First-principles data

formula, space group, system, method, remark, isotropic ²⁵Mg hyperfine coupling a [MHz], axial ²⁵Mg hyperfine coupling b (A∥ = a + 2b) [MHz]
monoclinic HfO₂, "P2₁/c, #14", "complex of a fluorine atom occupying an oxygen lattice site and a magnesium atom occupying a hafnium lattice site, charge 0, spin 1/2, on the O site with 3 Hf at a mean 2.08 Å, about C1 symmetry, nucleus: Mg with 1 F at 2.07 Å and 6 O at 2.13 to 2.40 Å, part of the defect, 2.17 Å from the atom with the most spin", r2SCAN on HSE06 geometries, this charge is never the stable one; the isotropic part lacks core polarization, 2.10, -0.21
MgO, Fm-3m, "Ga on Mg's site next to a vacancy of Mg, charge +2, spin 3/2, about C2v symmetry, nucleus: Mg with 6 O at 2.00 to 2.23 Å, 2.23 Å from the atom with the most spin, mean of 2 alike", PBEsol on HSE06 geometries, the isotropic part lacks core polarization, 0.96, -0.17
h-BN, "P6₃/mmc, #194", "complex of a magnesium atom occupying a boron lattice site and a nitrogen-on-boron antisite, at the measured lattice, charge 0, spin 1/2, about C1 symmetry, nucleus: Mg with 4 N at 1.88 to 2.20 Å, part of the defect, 2.83 Å from the atom with the most spin", HSE06, the isotropic part lacks core polarization, -2.45, -0.45
m-O₂Zr, -, "complex of a carbon atom occupying an oxygen lattice site and a magnesium atom occupying a zirconium lattice site, charge +1, spin 1/2, on the O site with 3 Zr at a mean 2.09 Å, about C1 symmetry, nucleus: Mg with 4 O at 1.95 to 2.05 Å and 1 C at 2.10 Å, part of the defect, 2.1 Å from the atom with the most spin", HSE06, this charge is never the stable one; the isotropic part lacks core polarization, -43.0, -3.19
4H-CSi, -, "complex of a magnesium atom occupying a silicon lattice site and a phosphorus atom occupying a silicon lattice site, 4H polytype, charge 0, spin 1/2, on the quasi-cubic site of Si and the quasi-cubic site of Si, about C1 symmetry, nucleus: Mg with 4 C at 2.06 to 2.19 Å, part of the defect, 2.19 Å from the atom with the most spin", DD-PBE0 on HSE06 geometries, the isotropic part lacks core polarization, 5.41, -3.02